isolated neutral Pt–Pb diatomic system, lowest electronic state found, positive if the Pb end is positive by scalar-relativistic r2SCAN → dipole moment with the atoms 1.6 Å apart 0.63 D, dipole moment with the atoms 1.8 Å apart 0.88 D, dipole moment with the atoms 2 Å apart 1.39 D, dipole moment with the atoms 2.2 Å apart 2.04 D
unpassivated AlN(10-10) surface, etch step ClF3(g) → ClF (on 1 N) + 2 F (each on 1 Al) (ClF3 breaking its Cl-F bond), 0.93 nm² cell by r2SCAN+rVV10 → highest occupied level of the slab relative to the vacuum level before reaction -5.85 eV, lowest unoccupied level of the slab relative to the vacuum level before reaction -2.73 eV, μ_⊥(products adsorbed) − μ_⊥(initial surface) per cell, positive toward the vacuum -0.88 e Å
bilayer of WSSe (S-W-Se from the bottom) on MoSSe (Se-Mo-S from the bottom) in AbA AcA stacking, sites lettered from the bottom, anions in capitals, strained to a common lattice by r2SCAN+rVV10 (remark: not checked against measurements) → total energy relative to the AbA BaB configuration 70.40 meV per unit cell, vertical separation between the closest atomic planes of neighboring layers 3.673 Å, electrostatic potential difference (vacuum above minus vacuum below) -8.1 mV
amorphous 10:1:1 indium-gallium-zinc oxide, O atom (bonded to 3 In and 1 Zn; 3.87 Å from the defect) at interstitial H (charge -1; as H on metal; nearest metals In at 1.8 Å, In at 2.1 Å, Ga at 2.9 Å, In at 3.6 Å and In at 3.7 Å) by LAK on r2SCAN geometries (remark: such values missed their lab check; a learned potential made the glass; usually not the lowest form at this charge) → ¹⁷O quadrupolar coupling constant C_Q 1.85 MHz